{"compound": "cubic (B1) Al0.67Sc0.33N with 6.25% Be on the cation sublattice and 2.08% compensating vacancies on the N sublattice", "system": "no applied stress, one SQS realization with cell contents Al29Sc16Be3N47", "method": "HSE06 on r2SCAN+rVV10 geometries", "remark": "the same calculation in r2SCAN+rVV10 missed its lab check", "total energy difference with respect to the wurtzite phase [meV per formula unit]": 119.4}